Calculated properties

transition-state theory on r²SCAN+rVV10 predicts that HfCl4 adsorbed on a full inhibitor layer of 1,2-ethanedithiol (bound by ethanedithiol → C2H5S2* + ½ H2; 6.1 per nm²), less one molecule per cell, on bare Cu(111) (1.48 nm² cell) (remark: not checked against measurements; the reference layer relaxed to a lower form; with estimated vibrations) has a Arrhenius activation energy of molecular desorption (250 °C) of 1.19 eV, a log10 of the prefactor of molecular desorption in s⁻¹ (250 °C) of 16.8, a log10 of the rate constant of molecular desorption in s⁻¹ (150 °C) of 2.7, a log10 of the rate constant of molecular desorption in s⁻¹ (250 °C) of 5.4 and a log10 of the rate constant of molecular desorption in s⁻¹ (350 °C) of 7.2.
transition-state theory on ωB97M-V//r²SCAN+rVV10 predicts that H2 adsorbed on methylated amorphous SiO2 (a model of SiOCH), with 2.8 Si-CH3 and 1.4 OH per nm², carrying the product of Mo(CO)6 → Mo(CO)5* + CO (1.45 nm² of surface per supercell) (remark: not checked against measurements; one patch of a glass that a learned potential made; the slab may have a lower form) has a Arrhenius activation energy of molecular desorption (250 °C) of 0.02 eV, a log10 of the rate constant of molecular desorption in s⁻¹ (150 °C) of 12.3, a log10 of the rate constant of molecular desorption in s⁻¹ (250 °C) of 12.3, a log10 of the rate constant of molecular desorption in s⁻¹ (350 °C) of 12.3 and a log10 of the rate constant of molecular desorption in s⁻¹ (450 °C) of 12.3.